DFT results

compound	case	functional	remark	result
NH2 adsorbate layer on the mixed Ni–Si termination of NiSi(010) (axis convention b < a < c)	supercell area of 1.16 nm²	rev-vdW-DF2	the surface itself rearranges; lies above a mixture of thinner and denser layers in rev-vdW-DF2; may be far too high, as forms that rebuild the surface were set aside	Φ at 13.0 adsorbates per nm² 2.42 eV; q_Bader per adsorbate (average, 13.0 nm⁻²) -0.70 e
bare W(110)	reaction HfCl4 → HfCl3* + Cl* at a full inhibitor layer of hexanethiol (bound by HexSH → C6H13S* + ½ H2; 6.1 per nm²), 1.48 nm² cell	optB88-vdW//r2SCAN+rVV10	not checked against measurements; a higher saddle may lie on the way; the inhibitors move aside, over an unknown barrier; the top may be a constrained point on the way into the layer	transition-state energy relative to the separated reactants 1.76 eV; change in transition-state energy on inhibition, inhibited minus uninhibited, most favourable site on each surface 4.20 eV